Simulation summary

formula, case, theory, remark, imaginary vibrational frequency of C in the fixed host (lowest of three modes) [cm⁻¹], vibrational frequency of C in the fixed host (middle of three modes) [cm⁻¹], vibrational frequency of C in the fixed host (highest of three modes) [cm⁻¹]
one carbon atom introduced into the amorphous Ta75Si25 structure, "in one cell, at the highest saddle of the easiest endless path, with nearby atoms Si 2.02, Ta 2.05, Ta 2.06, Ta 2.13, Ta 2.45 Å away", r2SCAN meta-GGA, a learned potential made the glass, 219, 622, 780